Calculated properties

According to r²SCAN, an O atom (bonded to 1 In, 1 Ga and 1 Zn; 2.48 Å from the defect) at interstitial H (charge +1; as a hydroxyl; nearest metals Zn at 2.2 Å, Zn at 2.4 Å, Zn at 2.7 Å, In at 2.7 Å and In at 2.9 Å) in amorphous InGaZnO4 (remark: such values missed their lab check; a learned potential made the glass) has a quadrupole coupling C_Q of ¹⁷O of 4.73 MHz and a field-gradient asymmetry η of 0.29.